When Pd$_{20}$Rh$_4$Te$_{15}$ (space group No. 1) (no spin) is calculated with r2SCAN, the E$_f$ is -0.31 eV atom⁻¹. When Zn$_{16}$ReP$_7$N$_{24}$ (space group No. 1) is calculated with r²SCANh (remark: the magnetic order is undecided), the total magnetic moment per atom is 0.04 Bohr magnetons per atom. When RuIr2Sn7 (space group I4/mmm) is calculated with r2SCAN, the mean atomic volume is 20.8 Å^3/atom. When Ca3WO6 (space group P21/c) is calculated with r2SCAN, the density is 5.17 g/cm³, the ΔE vs. competing phases is 8 meV atom⁻¹ and the E$_{coh}$ per atom is 6.19 eV atom⁻¹. When HfNb$_3$S$_2$ (space group No. 51) is calculated with r²SCAN+rVV10, the E$_f$ is -0.95 eV atom⁻¹. When CsTa3WSi8N16 (space group No. 187) is calculated with r2SCAN, the E$_f$ is -1.21 eV atom⁻¹. When CsZr$_{14}$Ga$_4$Si$_8$Sb$_2$ (space group No. 71) is calculated with r2SCAN, the shear modulus μ is 63 GPa and the Young's modulus E is 156 GPa. We ran r2SCAN on MnFe$_3$GeTe$_2$Br$_2$ (space group No. 156) and found that its shear modulus μ is 10 GPa and its Young's modulus E is 28 GPa. When Cu3AuI4 (space group P-43m) is calculated with r²SCAN+rVV10, the bulk modulus B$_0$ is 46 GPa. When a (0 1 0)-oriented surface of ZnBe$_2$Se$_3$ (space group No. 9) is calculated with r2SCAN, the r2SCAN energy change on adsorption of H$_2$ without dissociation is -0.06 eV. When hexachlorobenzene (space group No. 14) is calculated with r²SCAN+rVV10, the mean atomic volume is 17.9 Å^3/atom. We ran r2SCAN on YCo3GeB (space group P6/mmm) (remark: the magnetic order is undecided) and found that its total magnetic moment per atom is 0.00 Bohr magnetons per atom. We ran r2SCAN on sodium tetratitanate (space group No. 165) and found that its shear modulus μ is 51 GPa and its Young's modulus E is 133 GPa. We ran HSE06 on K$_2$Li$_2$CuGaSe$_4$ (space group No. 72) and found that its total magnetic moment per atom is 0.00 Bohr magnetons per atom. We ran RPBE on the (100) surface of Chevrel-phase MgMo3Se4 (space group P-1) (remark: relaxed again to a volume 8% larger than its try's) and found that its H adsorption energy (RPBE) is 0.76 eV. When K$_2$CuVTe$_4$ (space group No. 70) (temperature: 300, carriers: electrons, doping: 19) is calculated with r2SCAN, the best-to-worst-axis S²σ ratio at room temperature from AMSET, at the electron concentration that maximizes the best-axis S²σ is 124.3, the peak n-type ZT at room temperature with an assumed lattice thermal conductivity is 0.39, the deformation potential constant E$_1$ for electrons is 0.2 eV and the electronic dielectric constant supplied to AMSET is 9.6.